{"formula": "pristine (001) facet of m-HfO2", "case": "surface Hf atom (bonded to 5 O, and to O of the adsorbate; 1.1 Å below the adsorbate-free surface's top heavy atom; one of 2 alike) beside intact adsorbed RuO4, θ = 0.95 nm⁻²", "xc": "PBEsol ΔSCF on r2SCAN+rVV10 geometries", "remark": "its lab check passed, but had no case like this; the surface is metastable, as it has a lower form; its calibration, in a metal, may not carry over; a bond of the surface opens; less sure for a transition metal in a compound", "binding energy Eb of the hafnium 4f7/2 level with respect to the vacuum level of the surface without adsorbates (calibrated to one measured line) [eV]": 21.74}
{"formula": "clean (110)-oriented InAs surface", "case": "Hf atom (in Cl3Hf; bonded to 3 Cl, and to As of the surface) of the adsorbed product of the step HfCl4 → HfCl3* + Cl*, θ = 0.64 nm⁻²", "xc": "HSE06 ΔSCF on r2SCAN+rVV10 geometries", "remark": "its lab check passed, but had no case like this; its calibration, in a metal, may not carry over; the product may have lower forms; less sure, as electrons probably drifted into a level that the hole pulls down; less sure for a transition metal in a compound", "binding energy Eb of the hafnium 4f7/2 level with respect to the vacuum level of the surface without adsorbates (calibrated to one measured line) [eV]": 21.93}